First-principles data

[r2SCAN+rVV10] LiPaBr6 (C2, monoclinic): mean Bader effective charge QB of Li = 0.91 e, mean Bader effective charge QB of Pa = 2.43 e, mean Bader effective charge QB of Br = -0.56 e
[r2SCAN+rVV10] TlLaI (R-3m, rhombohedral): mean Bader effective charge QB of Tl = -0.90 e, mean Bader effective charge QB of La = 1.61 e, mean Bader effective charge QB of I = -0.71 e
[r2SCAN] Ca2Pd6As (R-3m, rhombohedral): mean Bader effective charge QB of Ca = 1.41 e, mean Bader effective charge QB of Pd = -0.46 e, mean Bader effective charge QB of As = -0.06 e
[r2SCAN] Y2Al3Sn (Pmm2, orthorhombic): mean Bader effective charge QB of Y = 1.54 e, mean Bader effective charge QB of Al = -0.28 e, mean Bader effective charge QB of Sn = -2.25 e
[r2SCAN] Zr2IrSi2 (C2/m): mean Bader effective charge QB of Zr = 1.49 e, mean Bader effective charge QB of Ir = -1.97 e, mean Bader effective charge QB of Si = -0.51 e
[r2SCAN] Er2CuGe6 (Amm2): mean Bader effective charge QB of Er = 1.57 e, mean Bader effective charge QB of Cu = -0.40 e, mean Bader effective charge QB of Ge = -0.46 e
[r2SCAN] Ba16Pt3Au5 (Cm): mean Bader effective charge QB of Ba = 0.88 e, mean Bader effective charge QB of Pt = -1.88 e, mean Bader effective charge QB of Au = -1.68 e
[r2SCAN] Nb4AuAl (Cmmm, orthorhombic): mean Bader effective charge QB of Nb = 0.30 e, mean Bader effective charge QB of Au = -1.88 e, mean Bader effective charge QB of Al = 0.69 e
[r2SCAN] Sr3Mg2Pd4 (C2/m, monoclinic): mean Bader effective charge QB of Sr = 1.31 e, mean Bader effective charge QB of Mg = 1.32 e, mean Bader effective charge QB of Pd = -1.64 e
[r2SCAN] TbCo4B (P6/mmm, hexagonal): mean Bader effective charge QB of Tb = 1.53 e, mean Bader effective charge QB of Co = -0.26 e, mean Bader effective charge QB of B = -0.51 e
[r2SCAN] Ca2MgIr4Ge3 (P-4m2): mean Bader effective charge QB of Ca = 1.44 e, mean Bader effective charge QB of Mg = 1.57 e, mean Bader effective charge QB of Ir = -1.29 e, mean Bader effective charge QB of Ge = 0.23 e
[r2SCAN+rVV10] KGdTe4 (P4/nbm, tetragonal): mean Bader effective charge QB of K = 0.80 e, mean Bader effective charge QB of Gd = 1.71 e, mean Bader effective charge QB of Te = -0.63 e
[r2SCAN] ScZr2Sn (P4/mmm, tetragonal): mean Bader effective charge QB of Sc = 1.20 e, mean Bader effective charge QB of Zr = 0.33 e, mean Bader effective charge QB of Sn = -1.85 e
[r2SCAN] ZrCo5Zn7 (Imm2): mean Bader effective charge QB of Zr = 1.61 e, mean Bader effective charge QB of Co = -0.27 e, mean Bader effective charge QB of Zn = -0.03 e
[r2SCAN] Fe2MoAl (P4/mmm, tetragonal): mean Bader effective charge QB of Fe = -0.69 e, mean Bader effective charge QB of Mo = 0.13 e, mean Bader effective charge QB of Al = 1.25 e
[r2SCAN] CsPb (I41/acd, tetragonal): mean Bader effective charge QB of Cs = 0.67 e, mean Bader effective charge QB of Pb = -0.67 e
[r2SCAN+rVV10] Rb2ZnSnBr6 (R-3): mean Bader effective charge QB of Rb = 0.87 e, mean Bader effective charge QB of Zn = 1.08 e, mean Bader effective charge QB of Sn = 1.21 e, mean Bader effective charge QB of Br = -0.67 e
[r2SCAN+rVV10] CsIn2Sn2Br7 (Imm2): mean Bader effective charge QB of Cs = 0.88 e, mean Bader effective charge QB of In = 0.73 e, mean Bader effective charge QB of Sn = 1.13 e, mean Bader effective charge QB of Br = -0.66 e
[r2SCAN] CaAg3Al (P63/mmc, hexagonal): mean Bader effective charge QB of Ca = 1.45 e, mean Bader effective charge QB of Ag = -0.90 e, mean Bader effective charge QB of Al = 1.26 e
[r2SCAN] Ca2Pt4InGe3 (P-4m2): mean Bader effective charge QB of Ca = 1.47 e, mean Bader effective charge QB of Pt = -1.10 e, mean Bader effective charge QB of In = 0.64 e, mean Bader effective charge QB of Ge = 0.28 e
[r2SCAN+rVV10] C14H10N4S2 (P21/c): mean Bader effective charge QB of C = 0.26 e, mean Bader effective charge QB of H = 0.11 e, mean Bader effective charge QB of N = -1.32 e, mean Bader effective charge QB of S = 0.25 e
[r2SCAN] La2CuZnAl6 (P4mm, tetragonal): mean Bader effective charge QB of La = 1.36 e, mean Bader effective charge QB of Cu = -2.18 e, mean Bader effective charge QB of Zn = -1.76 e, mean Bader effective charge QB of Al = 0.21 e
[r2SCAN+U+rVV10] Tl3Mn2SnCl9 (P-3m1, trigonal): mean Bader effective charge QB of Tl = 0.81 e, mean Bader effective charge QB of Mn = 1.45 e, mean Bader effective charge QB of Sn = 1.38 e, mean Bader effective charge QB of Cl = -0.75 e
[r2SCAN] TaP2O7 (Pa-3, cubic): mean Bader effective charge QB of Ta = 2.79 e, mean Bader effective charge QB of P = 3.94 e, mean Bader effective charge QB of O = -1.53 e
[r2SCAN] Pb5TeO8 (P21/c, monoclinic): mean Bader effective charge QB of Pb = 1.33 e, mean Bader effective charge QB of Te = 3.38 e, mean Bader effective charge QB of O = -1.25 e
[r2SCAN+rVV10] C16H12Cd3N2O16 (P-1): mean Bader effective charge QB of N = -1.33 e, mean Bader effective charge QB of H = 0.48 e, mean Bader effective charge QB of Cd = 1.44 e, mean Bader effective charge QB of C = 0.79 e, mean Bader effective charge QB of O = -1.25 e
[r2SCAN+rVV10] Ba3SnS4 (Pm-3m): mean Bader effective charge QB of Ba = 1.46 e, mean Bader effective charge QB of Sn = 0.96 e, mean Bader effective charge QB of S = -1.33 e
[r2SCAN] Ti2TaC2 (C2/c): mean Bader effective charge QB of Ti = 1.48 e, mean Bader effective charge QB of Ta = 1.19 e, mean Bader effective charge QB of C = -2.08 e
[r2SCAN] BaPd2PtGa4 (R-3m): mean Bader effective charge QB of Ba = 1.22 e, mean Bader effective charge QB of Pd = -0.72 e, mean Bader effective charge QB of Pt = -1.00 e, mean Bader effective charge QB of Ga = 0.30 e
[r2SCAN] LuAlSi (Cmcm, orthorhombic): mean Bader effective charge QB of Lu = 1.49 e, mean Bader effective charge QB of Al = 0.90 e, mean Bader effective charge QB of Si = -2.40 e
[r2SCAN+U+rVV10] NiRh2F11 (Iba2): mean Bader effective charge QB of Ni = 1.56 e, mean Bader effective charge QB of Rh = 2.14 e, mean Bader effective charge QB of F = -0.53 e
[r2SCAN+rVV10] C26H34N4O10 (P-1, triclinic): mean Bader effective charge QB of C = 0.26 e, mean Bader effective charge QB of H = 0.34 e, mean Bader effective charge QB of O = -1.27 e, mean Bader effective charge QB of N = -1.36 e